{"formula": "α-quartz SiO2", "sg": "P3221", "case": "Y on Si's site, charge 0, spin 1/2, about C1 symmetry, nucleus: O with 2 Si at 1.60 to 1.61 Å, 2.6 Å from the atom with the most spin", "xc": "HSE06", "principal ¹⁷O hyperfine value (smallest in size) [MHz]": 6.50, "principal ¹⁷O hyperfine value (middle in size) [MHz]": 6.54, "principal ¹⁷O hyperfine value (largest in size) [MHz]": -19.9, "core-polarization part of the isotropic ¹⁷O hyperfine coupling [MHz]": 7.09}
{"formula": "monoclinic hafnia", "sg": "No. 14", "case": "Ru at an interstitial site, charge +3, spin 1/2, about Ci symmetry, nucleus: O with 3 Hf at 2.06 to 2.08 Å, 3.7 Å from the atom with the most spin, mean of 2 alike", "xc": "HSE06", "principal ¹⁷O hyperfine value (smallest in size) [MHz]": -0.19, "principal ¹⁷O hyperfine value (middle in size) [MHz]": -0.24, "principal ¹⁷O hyperfine value (largest in size) [MHz]": -2.44, "core-polarization part of the isotropic ¹⁷O hyperfine coupling [MHz]": 0.43}